| Compound | System | Method | Remark | Result |
|---|---|---|---|---|
| BPSG with an atomic ratio B:P:Si = 3:2:14 (modeled as Si28B6P4O75) | reaction P=O + HF → P(F)-OH of one molecule with one P=O bond, mean over 3 typical bonds | PBE0-D3(BJ) on r2SCAN+rVV10 geometries | barely checked against measurements; the glass is a bond-switching model; probably about 0.2 eV too low, to judge by coupled cluster on molecules | transition-state energy (relative to the free gas and the empty glass) 0.46 eV; activation barrier (from the molecule's lowest state beside the bond) 0.97 eV |
| amorphous TiO2 with 4.1×10¹⁴ OH/cm² | reaction [C2H5O]* + Ru(tmm)(CO)3 → [C2H5O]Ru(tmm)(CO)2* + CO (Ru(tmm)(CO)3 = tricarbonyl(trimethylenemethane)ruthenium) at a full inhibitor layer of ethanol (bound by EtOH + OH* → C2H5O* + H2O; 4.1 per nm²), 1.46 nm² cell | r2SCAN+rVV10 | not checked against measurements; an unconfirmed saddle; one patch of a glass that a learned potential made | transition-state energy (relative to the separated reactants) 1.03 eV; activation barrier (from the adsorbed state) 1.73 eV |
| bare W(110) | reaction MoCl5 → MoCl4* + Cl* at a full inhibitor layer of pyridine (bound by pyridine → C5H4N* + ½ H2; 4.7 per nm²), 1.48 nm² cell | optB88-vdW//r2SCAN+rVV10 | not checked against measurements; the inhibitors move aside, over an unknown barrier; the top may be a constrained point on the way into the layer | transition-state energy (relative to the separated reactants) -1.19 eV; shift of the transition-state energy by the inhibitor (inhibited less uninhibited surface, each at its best site) 4.80 eV |
| amorphous SiO2 with 4.1×10¹⁴ OH/cm² | reaction O-[C4H12NSi]* + MoCp2H2 → O-MoH(C5H5)2* + [C4H12NSi]H (MoCp2H2 = bis(cyclopentadienyl)dihydridomolybdenum) at a full inhibitor layer of bis(dimethylamino)dimethylsilane (bound by SiMe2(NMe2)2 + H* → SiC4H12N* + C2H7N; 2.1 per nm²), 1.45 nm² cell | optB88-vdW//r2SCAN+rVV10 | not checked against measurements; from a constrained structure, not a true saddle; one patch of a glass that a learned potential made; the slab has a lower form | transition-state energy (relative to the separated reactants) 2.82 eV; activation barrier (from the adsorbed state) 3.91 eV |
| hydroxylated monoclinic ZrO2(-111), with 4.5 bridging OH per nm² | reaction O-[C3H9Si]* + Hf(NMe2)4 → O-Hf(NMe2)3* + [C3H9Si]NMe2 (Hf(NMe2)4 = tetrakis(dimethylamido)hafnium) at a full inhibitor layer of (dimethylamino)trimethylsilane (bound by SiMe3(NMe2) + H* → SiC3H9* + C2H7N; 3.0 per nm²), less one molecule per cell,, 1.33 nm² cell | HSE06-D3(BJ)//r2SCAN+rVV10 | not checked against measurements; from a constrained structure, not a true saddle | transition-state energy (relative to the separated reactants) 0.90 eV; activation barrier (from the adsorbed state) 1.92 eV |
| β-phase Si3N4(0001) covered by 6.0 OH and 6.0 NH per nm² | reaction N-H* + Hf(NMe2)4 → N-Hf(NMe2)3* + HNMe2 (Hf(NMe2)4 = tetrakis(dimethylamido)hafnium) at a full inhibitor layer of bis(dimethylamino)dimethylsilane (bound by SiMe2(NMe2)2 + H* → SiC4H12N* + C2H7N; 2.0 per nm²), less one molecule per cell,, 1.50 nm² cell | r2SCAN+rVV10 | not checked against measurements; an unconfirmed saddle; other bonds change too; the slab has a lower form | transition-state energy (relative to the separated reactants) 0.68 eV; activation barrier (from the adsorbed state) 1.84 eV; shift of the transition-state energy by the inhibitor (inhibited less uninhibited surface, each at its best site) 1.03 eV |
| amorphous Al2O3 with 7.2×10¹⁴ OH/cm² | reaction O-H* + MoO2Cl2 → O-MoO2Cl* + HCl at a full inhibitor layer of hexafluoroacetylacetone (enol) (bound by Hhfac + OH* → C5HO2F6* + H2O; 2.7 per nm²), less one molecule per cell,, 1.11 nm² cell | ωB97M-V//r2SCAN+rVV10 | not checked against measurements; one patch of a glass that a learned potential made; the slab has a lower form | transition-state energy (relative to the separated reactants) 0.01 eV; activation barrier (from the adsorbed state) 0.75 eV; reaction energy (from the separated reactants to the adsorbed products) -0.29 eV; reaction energy (from the separated reactants to the separated products) -0.13 eV |
| organosilicate glass (SiCOH) with one methyl group to each Si (modelled as Si22C22O33H66) | reaction Si-CH3 + H2O → Si-OH + CH4 of one molecule with one Si-CH3 bond, lowest found in a search over such bonds | rev-vdW-DF2 on r2SCAN+rVV10 geometries | barely checked against measurements; the glass is a bond-switching model; probably about 0.2 eV too low, to judge by coupled cluster on molecules | transition-state energy (relative to the free gas and the empty glass) 1.46 eV |
| bare Ru(0001) | reaction Ru(tmm)(CO)3 → C7H5O3Ru* + H* (by C-H scission; Ru(tmm)(CO)3 = tricarbonyl(trimethylenemethane)ruthenium) at a full inhibitor layer of thiophene (bound by thiophene → C4H4S*; 2.5 per nm²), less one molecule per cell,, 1.57 nm² cell | optB88-vdW//r2SCAN+rVV10 | not checked against measurements; the top may be a constrained point on the way into the layer | transition-state energy (relative to the separated reactants) -0.35 eV; shift of the transition-state energy by the inhibitor (inhibited less uninhibited surface, each at its best site) 2.38 eV |
| OH-containing amorphous SiO2 (OH/Si molar ratio 1/6, cell composition Si36O75H6) | reaction Si-O + H2 → Si-H + H-O of one molecule with one Si-O bond, at one 1.61 Å bond picked as typical, with the attacked Si bonded to 4 O, and the leaving O to 2 Si at an angle of 134° to the bond | r2SCAN on r2SCAN+rVV10 geometries | barely checked against measurements; the glass is a bond-switching model; probably about 0.2 eV too low, to judge by coupled cluster on molecules | transition-state energy (relative to the free gas and the empty glass) 2.73 eV; activation barrier (from the molecule's lowest state beside the bond) 2.74 eV |
| amorphous Si36N22C28H54 (SiCN:H, [H] = 39 at.%) | reaction Si-N + H2S → Si-SH + H-N of one molecule with one Si-N bond, at one 1.79 Å bond picked for a low product, with the attacked Si bonded to 4 N, and the leaving N to 3 Si at angles of 112° and 127° to the bond | r2SCAN on r2SCAN+rVV10 geometries | barely checked against measurements; the glass is a bond-switching model; probably about 0.2 eV too low, to judge by coupled cluster on molecules | transition-state energy (relative to the free gas and the empty glass) 4.34 eV; activation barrier (from the molecule's lowest state beside the bond) 4.46 eV |
| porous OSG (SiCOH) with CH3/Si = 2/3 (Si27C18O45H54 cell) | reaction Si-CH3 + H2O → Si-OH + CH4 of one molecule with one Si-CH3 bond, at one 1.84 Å bond picked for a low product, with the attacked Si bonded to 3 O and 1 C, and the leaving C to 3 H and 1 Si at angles of 110°, 111° and 111° to the bond | r2SCAN+rVV10 | barely checked against measurements; the glass is a bond-switching model; probably about 0.2 eV too low, to judge by coupled cluster on molecules | transition-state energy (relative to the free gas and the empty glass) 1.75 eV; activation barrier (from the molecule's lowest state beside the bond) 2.02 eV |
| amorphous HfO2 with 6.7×10¹⁴ OH/cm² | reaction O-H* + Hf(MeCp)2Me2 → O-Hf(MeCp)2Me* + CH4 (Hf(MeCp)2Me2 = dimethylbis(methylcyclopentadienyl)hafnium) at a full inhibitor layer of aniline (bound by aniline + OH* → C6H6N* + H2O; 4.2 per nm²), less one molecule per cell,, 1.19 nm² cell | r2SCAN+rVV10 | not checked against measurements; a surface atom is drawn up, over an unknown barrier; an unconfirmed saddle; one patch of a glass that a learned potential made | transition-state energy (relative to the separated reactants) 1.36 eV; activation barrier (from the adsorbed state) 2.19 eV; shift of the transition-state energy by the inhibitor (inhibited less uninhibited surface, each at its best site) 1.87 eV |
| a-SiOCN containing 11 at.% H (Si40O40N18C10H14 cell) | reaction Si-N + H2 → Si-H + H-N of one molecule with one Si-N bond, mean over 3 typical bonds | r2SCAN+rVV10 | barely checked against measurements; the glass is a bond-switching model; probably about 0.2 eV too low, to judge by coupled cluster on molecules; at some sites the attacked bond doesn't fully break; at some sites a higher saddle may lie on the way | transition-state energy (relative to the free gas and the empty glass) 2.62 eV; activation barrier (from the molecule's lowest state beside the bond) 1.72 eV |
| bare Cu(111) | reaction [C2F3O2]* + Ru(tmm)(CO)3 → [C2F3O2]Ru(tmm)(CO)2* + CO (Ru(tmm)(CO)3 = tricarbonyl(trimethylenemethane)ruthenium) at a full inhibitor layer of CF3COOH (bound by CF3COOH → C2O2F3* + ½ H2; 6.1 per nm²), 1.48 nm² cell | rev-vdW-DF2//r2SCAN+rVV10 | not checked against measurements; a higher saddle may lie on the way; a spectator ligand has slipped on or left its metal | transition-state energy (relative to the separated reactants) 2.59 eV; activation barrier (from the adsorbed state) 2.85 eV |
| bare Co(0001) | reaction [C5H14NSi]* + HfCl4 → Cl* + [C5H14NSi]HfCl3* at a full inhibitor layer of (dimethylamino)trimethylsilane (bound by SiMe3(NMe2) → SiC5H14N* + ½ H2; 2.0 per nm²), 1.47 nm² cell | optB88-vdW//r2SCAN+rVV10 | not checked against measurements; the top may be a constrained point on the way into the layer | transition-state energy (relative to the separated reactants) -0.71 eV |
| bare Mo(110) surface | reaction [CHO2]* + MoCl5 → Cl* + [CHO2]MoCl4* at a full inhibitor layer of HCOOH (bound by HCOOH → CHO2* + ½ H2; 7.2 per nm²), 1.54 nm² cell | optB88-vdW//r2SCAN+rVV10 | not checked against measurements; from a constrained structure, not a true saddle; the constraint may raise the top | transition-state energy (relative to the separated reactants) -0.55 eV |
| amorphous Si46N32C26H28 (SiCN:H, [H] = 21 at.%) | reaction Si-C + H2O → Si-OH + H-C of one molecule with one Si-C bond, lowest found in a search over such bonds | r2SCAN on r2SCAN+rVV10 geometries | barely checked against measurements; the glass is a bond-switching model; this glass's gap and easiest reactions may be those of defects; probably about 0.2 eV too low, to judge by coupled cluster on molecules | transition-state energy (relative to the free gas and the empty glass) 0.35 eV |
| bare TiSi2 (C54) (001) | reaction Ru(acac)2(CO)2 → Ru(acac)2(CO)* + CO* (with further changes of bonds; Ru(acac)2(CO)2 = bis(acetylacetonato)dicarbonylruthenium), 1.57 nm² cell | r2SCAN+rVV10 | this method missed its lab check on barriers; a lower path may exist; the slab has a lower form | transition-state energy (relative to the separated reactants) -2.11 eV |
| Si(100)-(2×1):H, one H per surface dimer atom | reaction Si-H* + MoOCl4 → Si-MoOCl3* + HCl (ligand exchange on a hydrogen-ended surface), 1.18 nm² cell | rev-vdW-DF2//r2SCAN+rVV10 | not checked against measurements; a higher saddle may lie on the way; the path was followed in a higher electronic state | transition-state energy (relative to the separated reactants) 0.32 eV; reverse barrier (from the adsorbed products) 0.37 eV |
| amorphous Ta2O5 with 4.7 OH per nm² | reaction [C2H3O2]H* + HfCl4 → [C2H3O2]HfCl3* + HCl at a full inhibitor layer of acetic acid (bound by AcOH + OH* → C2H3O2* + H2O; 3.9 per nm²), 1.27 nm² cell | ωB97M-V//r2SCAN+rVV10 | not checked against measurements; an unconfirmed saddle; one patch of a glass that a learned potential made; the slab has a lower form | transition-state energy (relative to the separated reactants) -0.43 eV; activation barrier (from the adsorbed state) 1.46 eV |
| bare TiN(100) | reaction [C6H13S]* + MoO2Cl2 → Cl* + [C6H13S]MoO2Cl at a full inhibitor layer of hexanethiol (bound by HexSH → C6H13S* + ½ H2; 5.6 per nm²), 1.78 nm² cell | optB88-vdW//r2SCAN+rVV10 | not checked against measurements; from a constrained structure, not a true saddle; the top may be a constrained point on the way into the layer | transition-state energy (relative to the separated reactants) 1.55 eV |
| amorphous organosilicate dielectric (SiCOH) averaging 0.33 methyl groups per silicon atom (simulated as Si30C10O55H30) | reaction Si-O + HCl → Si-Cl + H-O of one molecule with one Si-O bond, mean over 3 typical bonds | r2SCAN+rVV10 | barely checked against measurements; the glass is a bond-switching model; probably about 0.2 eV too low, to judge by coupled cluster on molecules; at some sites a higher saddle may lie on the way | transition-state energy (relative to the free gas and the empty glass) 1.46 eV; activation barrier (from the molecule's lowest state beside the bond) 1.55 eV |